compound  symmetry  system  method  remark  result
ordered W0.5Mo0.5N  P6_3/mmc  [1-100] axis strained uniaxially by +1%  GGA-PBEsol  doubtful  strain energy 1.365 meV per atom
InGa3Al2P6  P-4m2  biaxial ε_∥ = -1%, (110) plane  GGA-PBEsol  -  strain energy 1.757 meV per atom; half-trace of the in-plane stress tensor (compression negative) -1.294 GPa
Janus SnSSe  -  biaxial ε_∥ = -2.4%, (0001) plane  PBE+D3(BJ)  -  strain energy 11.96 meV per atom; half-trace of the in-plane stress tensor (compression negative) -3.457 GPa
ordered Hf0.75Zr0.25O2  Amm2  [010] axis strained uniaxially by -1.6%  GGA-PBE  doubtful: it includes the strain energy of another functional's geometry  strain energy 5.770 meV per atom
ordered Hf0.5Ti0.5Si  Pmc2_1  biaxial ε_∥ = +1.5%, (001) plane  PET-OMat-S (machine-learned potential)  -  strain energy 5.802 meV per atom; half-trace of the in-plane stress tensor (compression negative) 3.799 GPa
In4O4SeS  P-6m2  (0001) in-plane biaxial strain of +1%, no out-of-plane cell relaxation  LDA  -  strain energy 2.485 meV per atom; half-trace of the in-plane stress tensor (compression negative) 2.908 GPa
ordered Sn0.25Ge0.375Si0.375  Pm  biaxial ε_∥ = +1.2%, (001) plane  PET-OMAD-S (machine-learned potential)  -  strain energy 2.741 meV per atom; half-trace of the in-plane stress tensor (compression negative) 1.487 GPa
2H-SiC  -  (0001) in-plane biaxial strain of +3%, no out-of-plane cell relaxation  EDIP (force field)  -  strain energy 32.47 meV per atom; half-trace of the in-plane stress tensor (compression negative) 16.12 GPa
ordered Ga0.75Al0.25N  P-43m  (001) in-plane biaxial strain of +2%, no out-of-plane cell relaxation  GGA-PBEsol  -  strain energy 11.04 meV per atom; half-trace of the in-plane stress tensor (compression negative) 7.798 GPa
InCu3O2  R-3m  (0001) in-plane biaxial strain of +3.6%, no out-of-plane cell relaxation  GGA-PBEsol  -  strain energy 13.08 meV per atom; half-trace of the in-plane stress tensor (compression negative) 3.606 GPa
NbW2MoSi8  Cmmm  biaxial ε_∥ = +1.5%, (100) plane  GGA-PBEsol  -  strain energy 9.944 meV per atom; half-trace of the in-plane stress tensor (compression negative) 7.730 GPa
m-Li2ZrO3  -  biaxial ε_∥ = +0.5%, (001) plane  rigid-ion Morse (force field)  -  strain energy 0.319 meV per atom; half-trace of the in-plane stress tensor (compression negative) 0.996 GPa
filled skutterudite LaFe4P12  -  biaxial ε_∥ = -0.5%, (001) plane  GGA-PBEsol  -  strain energy 0.896 meV per atom; half-trace of the in-plane stress tensor (compression negative) -2.060 GPa
ordered SnS1.25Se0.5Te0.25  Cm  (001) in-plane biaxial strain of +2.25%, no out-of-plane cell relaxation  r²SCAN  -  strain energy 7.940 meV per atom; half-trace of the in-plane stress tensor (compression negative) 2.138 GPa
TiO2-II  Pbcn  [001] axis strained uniaxially by +1%  PET-MAD-S 1.6 (machine-learned potential)  -  strain energy 0.878 meV per atom; uniaxial stress σ (positive in tension) 2.744 GPa
SrCa2F6  P-3m1  biaxial ε_∥ = -3.6%, (0001) plane  GGA-PBE  -  strain energy 14.41 meV per atom; half-trace of the in-plane stress tensor (compression negative) -4.418 GPa